r²SCAN+rVV10 gives monoclinic (P21/c) Hf0.5Zr0.5O2 with Sr on 3.12% of the cation sites and Ta on 6.25% of the cation sites (stress-free, one quasi-random Zr15Hf14Ta2SrO64 cell) a mean Born effective charge of Ta of 6.22 e, a mean Born effective charge of Hf of 5.20 e, a mean Born effective charge of Zr of 5.27 e, a mean Born effective charge of Sr of 2.61 e and a mean Born effective charge of O of -2.61 e. r²SCAN+rVV10 gives strontium and tantalum co-doped HfO$_{2}$, monoclinic P21/c polymorph, 6.25% and 12.5% of cation sites respectively (fully relaxed, single Hf$_{26}$Ta$_{4}$Sr$_{2}$O$_{64}$ SQS) a mean Born effective charge of Ta of 6.09 e, a mean Born effective charge of Hf of 5.18 e, a mean Born effective charge of Sr of 2.62 e and a mean Born effective charge of O of -2.57 e.